Compound	Case	Theory	Remark	(+1/0) charge transition level above the VBM of monolayer WS$_2$ [eV]
F-decorated V_S near the interface between amorphous HfO$_2$ and monolayer WS$_2$	1L-WS$_2$ side of interface 1, defect-interface separation 1.5 Å	HSE06+D3(BJ)	one site in one model; this method missed its lab check	1.17